First-principles data

pentatitanium trisilicide (Ti<sub>5</sub>Si<sub>3</sub>) in #193, N<sub>i</sub> center, at 1 bar N<sub>2</sub>, assuming no compound formation; RPBE on rescaled r2SCAN geometries (remark: not checked against measurements; beyond the dilute limit, so only a formal value); log10 of the nitrogen solubility (atoms per host atom) at 100 °C 36.9; log10 of the nitrogen solubility (atoms per host atom) at 400 °C 18.1; log10 of the nitrogen solubility (atoms per host atom) at 800 °C 9.5